Computed values

BeZn3SeS3 [R3m, #160] | OFR2 | energy of formation: -0.90 eV/atom
Cd4Zn3S4Se3 [R3m], neutral Cd vacancy (site 1 of 4), 42-atom cell | r²SCAN (remark: doubtful: the moment doesn't fit the electron count, so bands are partly filled on this k-mesh) | net spin moment of the cell: 1 μB | largest spin moment on one atom: 0.457 μB
Ba2MgO3 [C2/c, #15], (001) surface plane, 6.2 Å film | HISS | ionization energy: 5.39 eV
V3W3Mo [P-1, #2], (100) surface plane, 9.2 Å film | DFT-LDA (remark: doubtful: it includes the strain energy of another functional's geometry) | surface energy: 3.78 J/m2
Sr2CdSb2 [Cmc21, #36], (110) surface plane, 9.1 Å film | MS0 | calculated band gap: 0.99 eV
Cu2CdSiSSe3 [Cm, #8] | GGA-PBEsol | volume: 21.1 Å³/atom
MgCdZn3Te5 [R3m], (11-20) surface, 6.6 Å film | r²SCAN | electron affinity: 3.46 eV
Sb4As2TeS3 [Cm, #8] | HSE06+D3 | volume: 25.7 Å³/atom
In3PAsSb [P-4m2, #115], neutral interstitial P (P_i), 24-atom cell | r²SCAN | largest shift of a host atom: 1.175 Å
MgCdZn5O7 [R3m, #160], neutral Cd antisite on the Zn site (Cd_Zn) (site 3 of 5), 42-atom cell, from the pure elements | GGA-PBEsol | defect formation energy: 1.05 eV
La4Au2Ag3 [P-3m1, #164], (11-20) surface plane, 10.2 Å film | BLYP | work function: 2.12 eV
CaCuO2 [Cmmm, #65], neutral vacancy on the Ca sublattice (V_Ca), 32-atom cell | PBEsol+DMFT | largest lasting moment of a d shell in the paramagnet: 0.676 μB | largest instantaneous moment of a d shell: 0.941 μB
orthorhombic MgGeN2, Cd substituting for Mg (Cd_Mg), 12.5% Cd | HSE | lattice constant a: 5.508 Å | lattice constant b: 6.633 Å | lattice constant c: 5.198 Å | mean distance from the doped site to its 4 nearest neighbours: 2.220 Å | change in volume per atom: 1.477 %
Mg3PtPd2Zn3 [P-62m], neutral Zn-on-Pd antisite, 27-atom cell, from the pure elements | rMS-RPBEl (remark: doubtful: it includes the strain energy of another functional's geometry) | defect formation energy: 1.19 eV
ScPdCuSn [F-43m, #216] | PET-MAD-S 1.6 (machine-learned potential) (remark: without LO-TO splitting) | top optical phonon: 209 cm-1
La2CuSi2 [C2/m, #12], (010) surface plane, 4.2 Å film | HISS | calculated band gap: 0.00 eV
Pb2Sn2STe3 [C2/m, #12] | r²SCAN | volume: 31.5 Å³/atom
SrTi2Nb2O6 [Cmmm, #65], Cl substituting for O (Cl_O) (3-fold site), 1 in 18 | GGA-PBEsol | lattice constant a: 5.804 Å | lattice constant b: 5.808 Å | lattice constant c: 8.114 Å | mean distance from the doped site to its 3 nearest neighbours: 2.480 Å | change in volume per atom: 3.446 %
Au3In5Sb [Imm2, #44], (010) surface plane, 20.9 Å film | r²SCAN | surface energy: 0.64 J/m2
Nb5V [C2/m, #12], (010) surface plane, 6.8 Å film | GGA-PBEsol | surface energy: 2.28 J/m2
Li4SeO5 [C2/c, #15], (001) surface plane, 15.5 Å film | HSE12s (remark: doubtful: it includes the strain energy of another functional's geometry) | surface energy: 0.63 J/m2
Zr2NiAsP [P63/mmc, #194], (11-20) surface plane, 5.7 Å film | HSE | density of states within about 0.2 eV of the Fermi level: 0.420 states/eV per atom
BaAl2Ti2O8 [P-3, #147], Si substituting for Al (Si_Al), 1 in 4 | HSE | calculated widest gap near the Fermi level: 5.572 eV | calculated gap between filled and empty levels: 0.000 eV | net spin moment of the cell: 1 μB | largest spin moment on one atom: 0.831 μB
Na2CaMgBr6 [R3, #146] | GGA-PBEsol | volume: 28.5 Å³/atom
TaSn3S2Se6 [P2/m, #10], sheet, 2 layers | r²SCAN+D3(BJ) | calculated band gap: 0.00 eV
Ta7Mo [I4/mmm], (100) surface, 6.9 Å film | r²SCAN+rVV10 | surface energy: 2.94 J/m2
Cd4MgZn3O8 [P1, #1] | GGA-PBEsol | volume: 13.7 Å³/atom
Ag2CuSnSe4 [I-4, #82], neutral Cu antisite on the Sn site (Cu_Sn), 32-atom cell | GAM | density of states within about 0.4 eV of the Fermi level: 0.628 states/eV per atom
Hf2TaNbC4 [I4/mmm, #139], neutral vacancy on the Hf sublattice (V_Hf), 32-atom cell | PBEsol+DMFT | largest lasting moment of a d shell in the paramagnet: 0.058 μB | largest instantaneous moment of a d shell: 1.643 μB
Rh2Ga2Ge [P-3m1, #164], (10-10) surface plane, 3.6 Å film | HSE (remark: doubtful) | work function: 4.45 eV
Ni2B [I4/mcm], In substituting for B, 1 in 8 | r²SCAN | lattice constant a: 5.110 Å | lattice constant c: 4.301 Å | mean distance from the doped site to its 10 nearest neighbours: 2.415 Å | change in volume per atom: 9.745 %
RhPtPd4 [C2/m, #12], (001) surface plane, 4.2 Å film | GGA-PBEsol | surface energy: 1.94 J/m2